DFT results

## interstitial F near the a-HfO2/a-InGaZn4O7 interface, 6.1 Å into the amorphous InGaZn4O7 from interface 1, bonded to 1 In + 1 Zn at charge -1, Fermi level at the VBM of amorphous InGaZn4O7, against F2 molecules
r2SCAN results
remark: one site in one model; not checked against measurements
formation energy, charge state -1: -1.33 eV

## Rh(111) surface, no adsorbates or surface termination groups, reaction BH3 → BH2* + H* (dissociative adsorption), A = 0.99 nm² per surface cell
rev-vdW-DF2//r2SCAN+rVV10 results
remark: r2SCAN+rVV10 missed its lab check on barriers; a higher saddle may lie on the way; a lower path may exist; its electronic state is in doubt; other bonds change too; r2SCAN+rVV10's magnetism here may be an artefact; the saddle covers only a later part of the step
Ea (relative to the adsorbed state): 0.06 eV
transition-state energy relative to the separated reactants: -2.57 eV

## amorphous In-Ga mixed oxide with a molar In-to-Ga ratio of 1:1, O atom (neighbours Ga at 1.96 Å (which has 5 O), In at 2.11 Å (6 O), In at 2.19 Å (6 O), In at 2.27 Å (5 O); 2.09 Å from the defect) at an O vacancy (charge 0; the missing O was bonded to 2 In and 2 Ga; nearest metals Ga at 1.3 Å, In at 1.9 Å, In at 2.2 Å, Ga at 2.6 Å and Ga at 3.6 Å)
LAK ΔSCF on r2SCAN geometries results
remark: not checked against measurements; a learned potential made the glass
O 1s BE shift vs. mean O BE of the defect-free film: -0.29 eV

## a-In–Ga–Zn–O with cation ratio In:Ga:Zn = 1:3:6, Ga atom (bonded to 4 O; 2.58 Å from the defect) at an O vacancy holding one H (charge -1; as H on metal; the missing O was bonded to 1 In, 1 Ga and 2 Zn; nearest metals Zn at 1.5 Å, Ga at 1.7 Å, Zn at 2.0 Å, In at 2.6 Å and Ga at 3.5 Å)
r2SCAN results
remark: not checked against measurements; a learned potential made the glass; metals trap two of the electrons, and in HSE06 such forms are almost never as stable as charge +1; without the cell's charged background, about 0.2 eV higher per unit of positive charge; with the core hole its sign may differ
initial-state Ga 1s core-level binding energy shift relative to the Ga average in the defect-free film: 0.18 eV
initial-state chemical shift of the Ga 1s XPS binding energy from the same atom's defect-free value: -0.10 eV

## SiH3SiH2SiH2 adsorbed on Ni/Si-terminated NiSi(111) precovered with 1.9 dmap per nm², 1.54 nm² cell, dmap: 1-dimethylamino-2-propoxide
optB88-vdW//rev-vdW-DF2 results
remark: the same calculation in rev-vdW-DF2 missed its lab check on clean surfaces; the layer has a lower arrangement that the search missed; the clean surface's cell may differ in width
shift in adsorption energy vs. the clean surface (positive if weaker): -0.24 eV

## amorphous Ga2O3, Ga atom (bonded to 4 O; 3.49 Å from the defect) at an O vacancy holding two H (charge 0; as two H on metals; the missing O was bonded to 3 Ga; nearest metals Ga at 1.6 Å, Ga at 2.0 Å, Ga at 2.1 Å, Ga at 3.0 Å and Ga at 3.6 Å)
r2SCAN results
remark: not checked against measurements; a learned potential made the glass; with the core hole its sign may differ
initial-state Ga 1s core-level binding energy shift relative to the Ga average in the defect-free film: -0.19 eV
initial-state chemical shift of the Ga 1s XPS binding energy from the same atom's defect-free value: 0.00 eV

## O vacancy near the interface of orthorhombic Hf0.5Zr0.5O2(100) on amorphous Al2O3, interface 1, 2.1 Å deep in orthorhombic Hf0.5Zr0.5O2, 2 bonds to Hf and 1 to Zr
HSE06 results
remark: one site in one model; this method missed its lab check
isotropic part of the 91Zr hyperfine tensor at the atom with the largest spin, charge state +1: -80.5 MHz

## reaction Ti(N(CH3)2)3(Cp)* → Ti(N(CH3)2)3* + (Cp)* on Si-terminated C54-TiSi2(111) precovered with 17.6 Ti per nm², in-plane cell area 1.82 nm²
optB88-vdW//rev-vdW-DF2 results
remark: the same calculation in rev-vdW-DF2 missed its lab check on clean surfaces' barriers; the program warned about an electronic state; it binds differently on the clean surface
ΔEa,app (covered − clean), with gas-phase reference states: -3.33 eV

## 3.12 cat.% Y + 3.12 cat.% Gd co-doped tetragonal ZrO2 (P42/nmc) with compensating O vacancies on 1.56% of O sites, fully relaxed, single Zr30YGdO63 SQS
r2SCAN+rVV10 results
average effective coordination number of Y: 7.6
average bond length lav of Y: 2.309 Å
average effective coordination number of Zr: 6.8
average bond length lav of Zr: 2.158 Å
average effective coordination number of Gd: 7.9
average bond length lav of Gd: 2.348 Å

## amorphous In-Ga oxide (In:Ga = 1:2), O atom (bonded to 2 In and 2 Ga at 1.87 to 2.36 Å), defect-free, quenched sample 7
r2SCAN with semicore states results
remark: such values missed their lab check; a learned potential made the glass
¹⁷O quadrupolar coupling constant C_Q: 2.38 MHz

## amorphous In-Ga-Zn oxide (In:Ga:Zn = 3:2:1), Ga atom (bonded to 5 O; 4.00 Å from the defect) at an O vacancy (charge 0; the missing O was bonded to 1 In, 1 Ga and 1 Zn; nearest metals Zn at 2.1 Å, In at 2.3 Å, Ga at 2.5 Å, Ga at 2.6 Å and Zn at 3.2 Å)
LAK on r2SCAN geometries results
remark: such values missed their lab check; a learned potential made the glass; the sign means little, as η is near 1
C_Q (e²qQ/h) of ⁷¹Ga: -15.3 MHz

## Si3N4/GaN (polar faces), N atom (bonded to 3 Si at 1.70 to 1.78 Å; 1.8 Å from the defect's centre; 3.7 Å into the amorphous Si3N4 from the interface at the N face (000-1) of GaN) at a Si dangling bond (backed by three N) (charge 0; spin moment 1 μB; 5.1 Å into the amorphous Si3N4 from the interface at the N face (000-1) of GaN) in a stack
PBEsol ΔSCF on HSE06 geometries results
remark: atoms' shifts narrowly missed their lab check; one small model of the interface
initial-state term of ΔEB(N 1s) relative to the same atom in the defect-free model: 0.06 eV
final-state relaxation contribution to the N 1s BE shift vs. the same atom with no defect: -0.12 eV